DFT results

Q: What does HSE06 on r2SCAN geometries give for an O atom (bonded to 3 In at 2.06 to 2.14 Å) in InGaZnO4 (amorphous, quench rate = 3 K/ps) (defect-free, quenched sample 5) (remark: such values missed their lab check; a learned potential made the glass)?
A: The oxygen-17 quadrupolar coupling C_Q is 4.96 MHz.

Task: estimate the HSE06//r2SCAN+rVV10 result for the removal of one surface atom as SiCl(g) on Si(111), each top Si atom capped by one Cl, after adsorption of 1.7 Cl nm⁻² (1.15 nm² cell) (remark: not checked against measurements; a rebuilt layer, which a real surface needn't reach; an upper bound; its electronic state is in doubt).
Answer: lowest removal energy found among the sites, with any ligands supplied by the surface 5.14 eV

Q: What does ωB97X-D3(BJ) give for gaseous SiCl3NHC(CH3)3?
A: The molecular dipole moment is 3.02 D.

Task: estimate the hybrid DFT (HSE06) result for In hopping between interstitial positions in orthorhombic HfO2 (Pca21) (path: the lowest for long-range travel along one line, charge +1) (remark: a rival form or path lies close; not checked against measurements).
Answer: lowest principal component of the activation elastic dipole tensor, transition state minus the orientation average of the ground state (positive if the crystal expands) -3.1 eV, intermediate principal component of the activation elastic dipole, saddle point minus orientation-averaged ground state (positive if it expands the crystal) 2.4 eV and ΔP_max, largest principal elastic dipole of the transition state after subtracting the orientation-averaged ground-state dipole (positive for dilatation of the crystal) 20.2 eV

Q: What does r2SCAN ΔSCF on r2SCAN+rVV10 geometries give for a surface Mo atom (bonded to H and 10 Mo, and to C of the adsorbate; level with the adsorbate-free surface's top heavy atom; one of 2 alike) beside intact adsorbed Pt(MeCp)Me3 on bare Mo(110) surface (coverage 0.89 per nm²) (remark: its lab check passed, but had no case like this; partly dissociated, with a bond stretched by over 18%)?
A: The EB(Mo 3d5/2) (EF = 0, calibrated to one experimental line) is 227.60 eV, the XPS chemical shift of Mo 3d5/2 from the substrate component is -0.29 eV, the initial-state contribution to the Mo 3d5/2 core-level shift relative to the substrate peak is -0.23 eV and the final-state contribution to the Mo 3d5/2 core-level shift relative to the substrate peak is -0.06 eV.

Task: estimate the scalar-relativistic r2SCAN result for an isolated Sn⁰–Ta⁰ atom pair (lowest electronic state found, relative to the separate atoms) (remark: not checked against measurements).
Answer: V(r = 0.4 Å) 8075.2 eV, V(r = 0.45 Å) 5561.7 eV, V(r = 0.5 Å) 3944.6 eV, V(r = 0.6 Å) 2140.7 eV, V(r = 0.7 Å) 1224.5 eV and V(r = 0.8 Å) 718.9 eV

Q: What does rev-vdW-DF2 give for the reaction Pt(CH3C(O)CHC(CH2)O)* → Pt* + CH3C(O)CHC(CH2)O* on Si-terminated PtSi(011) (axes b < a < c) (remark: this method missed its lab check)?
A: The Ea from the adsorbed reactant is 0.24 eV.

Task: estimate the transition-state theory with Eckart tunneling on ωB97M-V//ωB97X-D3(BJ) result for the homogeneous gas-phase protolytic reaction between AlH(CH3)2 and HCOOH producing Al(HCOO)(CH3)2 and H2 (remark: this method missed its lab check on rates; in ωB97M-V at 300 °C it's limited by collisions, so only an upper bound; part of the path wasn't followed, so the barrier may be higher; overstated, as the saddle lies below the reactants).
Answer: base-10 logarithm of the limiting high-pressure rate constant k∞ in cm³ molecule⁻¹ s⁻¹ at 100 °C -9.4, base-10 logarithm of the limiting high-pressure rate constant k∞ in cm³ molecule⁻¹ s⁻¹ at 200 °C -9.3, base-10 logarithm of the limiting high-pressure rate constant k∞ in cm³ molecule⁻¹ s⁻¹ at 300 °C -9.3 and base-10 logarithm of the limiting high-pressure rate constant k∞ in cm³ molecule⁻¹ s⁻¹ at 400 °C -9.2

Q: What does LAK on r2SCAN geometries give for an O atom (bonded to 1 In, 1 Ga and 2 Zn; 3.59 Å from the defect) at interstitial H (charge -1; as H on metal; nearest metals In at 1.8 Å, In at 2.0 Å, Ga at 2.1 Å, In at 2.6 Å and In at 3.5 Å) in In-Ga-Zn oxide (amorphous, 4:2:3 metal atomic ratio) (remark: such values missed their lab check; a learned potential made the glass; usually not the lowest form at this charge)?
A: The oxygen-17 quadrupolar coupling C_Q is 2.64 MHz.

Q: What does HSE06-D3(BJ)//r2SCAN+rVV10 give for the reaction O-[C4H12NSi]* + Ru(EtCp)(dmpd) → O-Ru(EtCp)* + [C4H12NSi]dmpd (Ru(EtCp)(dmpd) = (2,4-dimethylpentadienyl)(ethylcyclopentadienyl)ruthenium) at a full inhibitor layer of bis(dimethylamino)dimethylsilane (bound by SiMe2(NMe2)2 + H* → SiC4H12N* + C2H7N; 0.7 per nm²) on methylated a-SiO2 representing SiOCH, with surface densities of 2.8 nm⁻² for Si-CH3 and 1.4 nm⁻² for OH (1.45 nm² cell) (remark: not checked against measurements; one patch of a glass that a learned potential made; the slab may have a lower form)?
A: The energy change of reaction from isolated reactants to adsorbed products is 0.92 eV and the reaction energy from the separated reactants to the separated products is 2.85 eV.

Q: What does PBE0-D3(BJ) on r2SCAN+rVV10 geometries give for the reaction Al-O + HF → Al-F + H-O of one molecule with one Al-O bond in a-Zr2Al2O7 (at one 1.74 Å bond picked for a low transition state, with the attacked Al bonded to 4 O, and the leaving O to 2 Al and 1 Zr at angles of 115° and 129° to the bond) (remark: the same calculation in r2SCAN+rVV10 missed its lab check on reaction energies; a learned potential made the glass; other bonds change too; the search is unsure in glasses with a metal; the molecule splits at another bond first; the attacked bond doesn't fully break)?
A: The ΔE_rxn (vs. free molecule + empty glass, negative = favourable) is -0.81 eV.

Q: What does DFT-PBEsol give for Li and Y co-doped wurtzite ZnO (4.17% and 4.17% of cation sites, respectively) (stress-free, one quasi-random Zn44Li2Y2O48 cell) (remark: not checked against measurements)?
A: The piezoelectric coupling coefficient kt^2 is 10.5 %.

Task: estimate the HSE06-D3(BJ)//r2SCAN+rVV10 result for the reaction [C2H3O2]* + HfCp2Me2 → Me* + [C2H3O2]Hf(C5H5)2Me (HfCp2Me2 = bis(cyclopentadienyl)dimethylhafnium) at a full inhibitor layer of acetic acid (bound by AcOH + NH2* → C2H3O2* + NH3; 4.3 per nm²) on a-Si3N4 surface bearing 4.3 NH2 groups and 4.3 NH groups per nm² (1.16 nm² cell) (remark: not checked against measurements; from a constrained structure, not a true saddle; its edge-sharing tetrahedra may be unusually reactive; one patch of a glass that a learned potential made; other bonds change too; the slab has a lower form; the true top may be higher).
Answer: transition-state energy relative to the separated reactants 1.75 eV and activation barrier relative to the adsorbed state 2.65 eV

Task: estimate the DFT (r2SCAN) result for the complex formed by an interstitial H atom and a Mn substitutional on Ga (H_i–Mn_Ga) in GaN (charge +1, Cs symmetry).
Answer: bond length r(H–N) in the defect centre 1.017 Å, H···N distance from the defect H atom to the nearest acceptor it points toward 2.545 Å and total spin magnetic moment 4 Bohr magnetons

Task: estimate the hybrid DFT (HSE06) result for interstitial O (O_i) in sapphire (Al2O3) (charge -1, spin 1/2, about C2 symmetry, nucleus: Al with 6 O at 1.86 to 1.99 Å, 2.78 Å from the atom with the most spin, mean of 2 alike) (remark: this charge is never the stable one; the isotropic part lacks core polarization).
Answer: smallest-magnitude principal value of the ²⁷Al hyperfine tensor 0.49 MHz, aluminum-27 A-tensor principal value ranked second by magnitude -1.05 MHz and largest-magnitude principal value of the ²⁷Al hyperfine tensor -1.20 MHz

Q: What does rev-vdW-DF2 give for SiH4 adsorbed on the Si-terminated NbSi2(10-12) surface (remark: some starts fell apart, so it may be short-lived)?
A: The shortest silicon-silicon bond from adsorbate to surface is 2.70 Å, the minimum adsorbate–surface Si–Nb distance is 2.71 Å, the minimum adsorbate–surface H–Nb distance is 1.90 Å and the maximum Si-H bond length within the adsorbate is 1.71 Å.

Task: estimate the PBE0-D3(BJ)//ωB97X-D3(BJ) result for gaseous SiH2(NH2)2 (name: diaminosilane) (remark: not checked against measurements).
Answer: ionisation energy (vertical) 9.32 eV and adiabatic ionisation potential (AIP) 8.78 eV

Task: estimate the RPBE result for the impurity-diffusion jump of one copper atom into a neighboring ruthenium vacancy in hexagonal Ru (P63/mmc) (2.64 Å jump with fractional vector 0.33, 0.67, 0.5) (remark: not checked against measurements).
Answer: energy barrier Eb 1.16 eV

Task: estimate the LDA on r2SCAN+rVV10 geometries result for a free-standing (110) film of 8 cation layers cut from polar orthorhombic (Pca21) ZrO2 (polar axis c, with 1 × (O replaced by 2 F) on each face per 37 Å² cell) (remark: not checked against measurements).
Answer: specific surface energy (mean of both faces, relative to the crystal and free HF and H2O at 0 K) 0.4 J/m^2, E_rel w.r.t. bulk monoclinic P21/c, HF(g) and H2O(g) at 0 K 161.8 meV per cation, relative energy of the parent bulk polymorph, referenced to bulk monoclinic P21/c 40.1 meV per cation, E(products) − E(reactants) per O replaced by 2 F when the clean slab reacts with HF and liberates H2O -3.023 eV and magnitude of the vacuum-level step across the film 0.00 eV

Task: estimate the r2SCAN + T-matrix and Boltzmann transport result for an interstitial P atom (P_i) in 4H-SiC (P63mc) (4H polytype, charge +1, no free-carrier scattering, 1e20 defects/cm³, averaged over directions) (remark: this method missed its lab check on dopants that give free carriers; the defect's scattering is probably a little low).
Answer: phonon thermal conductivity degradation (T = 300 K) 63 % and additional thermal resistivity at 300 K 4.0 m K/kW

Q: What does r2SCAN-D4//ωB97X-D3(BJ) give for dissociative electron ionisation of an isolated GeF3Br molecule into GeF2Br⁺, atomic fluorine and 2 outgoing electrons (remark: not checked against measurements)?
A: The minimum energy thermochemically required for the reaction at 0 K is 14.35 eV.

Task: estimate the DFT (r2SCAN) result for an Al vacancy (V_Al) in cubic Al2Lu (Fd-3m) (remark: this method missed its lab check on diffusion in compounds).
Answer: activation barrier for hopping 0.85 eV and activation energy for diffusion (formation + migration), stoichiometric crystal at 300 °C 2.55 eV